Computed values

| Crystal | Case | Method | Remark | Stable charge state throughout the Ge band gap [e] |
|---|---|---|---|---|
| vacant O site near the junction of GeO2 with the (110) surface of Ge | z = 3.3 Å into a-GeO2 (z = 0 at interface 1), bonding neighbors: 2 Ge | TASK | one site in one model; shallow levels aren't counted | 0.00 |